Computed values

Q: What does r²SCAN give for ZnNi2O4 (space group No. 88)?
A: The computed E_g^dir is 0.47 eV.